According to r²SCAN, Na$_3$FeO$_3$ in P2$_1$/c, #14 has a net magnetic moment μ of 0.00 μ_B/atom.

According to r²SCAN+rVV10, La$_3$PI$_3$ in I4$_1$32, #214 has a net magnetic moment μ of 0.00 μ_B/atom.

At the r²SCAN level, Ag$_3$F$_5$ in C2/m, #12 (remark: the magnetic order is undecided) shows a net magnetic moment μ of 0.12 μ_B/atom.

According to r²SCAN+rVV10, SrBi$_2$Mo$_4$O$_{16}$ in C2/c, #15 has a net magnetic moment μ of 0.00 μ_B/atom.

According to r²SCAN, AgCuZnSnTe$_4$ in I$\bar{4}$, #82 has a net magnetic moment μ of 0.00 μ_B/atom.

According to r²SCAN, CaMnSb2 in P4/nmm has a net magnetic moment μ of 0.00 μ_B/atom.

According to r²SCAN+rVV10, RaSbO$_2$Cl in Cmcm, #63 has a net magnetic moment μ of 0.00 μ_B/atom.

According to r²SCAN, HgIn$_2$Te$_2$ in Ibam, #72 has a net magnetic moment μ of 0.00 μ_B/atom.

According to r²SCAN, Ba$_2$Mg(CO$_3$)$_3$ in P31c, #159 has a net magnetic moment μ of 0.00 μ_B/atom.

At the r²SCAN level, HfRhZn in Cmcm, #63 shows a net magnetic moment μ of 0.00 μ_B/atom.

At the r²SCAN level, Ru4CeAs12 in Im-3, no. 204 shows a net magnetic moment μ of 0.00 μ_B/atom.

At the r²SCAN level, 3R-AgInO$_2$ shows a net magnetic moment μ of 0.00 μ_B/atom.

At the r²SCAN level, Li$_6$ZnO$_4$ in P4$_2$/nmc, #137 shows a net magnetic moment μ of 0.00 μ_B/atom.

At the HSE level, BiNiO4 in I41md shows a net magnetic moment μ of 0.17 μ_B/atom.

At the r²SCAN+D4 level, C$_6$F$_8$ in P2$_1$/c, #14 shows a net magnetic moment μ of 0.00 μ_B/atom.

According to r²SCAN, CsCuO in I4/mmm, #139 has a net magnetic moment μ of 0.00 μ_B/atom.

According to r²SCAN, PrMnO$_4$ in I4$_1$/amd, #141 (remark: 4f moments left out) has a net magnetic moment μ of 0.00 μ_B/atom.

According to r²SCAN, ZrTi$_2$H$_4$ in Fd$\bar{3}$m, #227 has a net magnetic moment μ of 0.00 μ_B/atom.

At the r²SCAN level, Ag$_2$MgSiSe$_3$S in P1, #1 shows a net magnetic moment μ of 0.00 μ_B/atom.

At the r²SCAN+rVV10 level, SnTaS$_2$ in P6$_3$/mmc, #194 shows a net magnetic moment μ of 0.00 μ_B/atom.

According to optB86b-vdW, PdSeI in P4$_2$/mmc, #131 has a net magnetic moment μ of 0.00 μ_B/atom.

According to r²SCAN, NaK2OBr in P4/mmm, no. 123 has a net magnetic moment μ of 0.00 μ_B/atom.

At the r²SCAN level, SrP$_3$ in C2/m, #12 shows a net magnetic moment μ of 0.00 μ_B/atom.

According to r²SCAN, Mn$_2$FeGe$_3$ in Cmmm, #65 has a net magnetic moment μ of 1.03 μ_B/atom.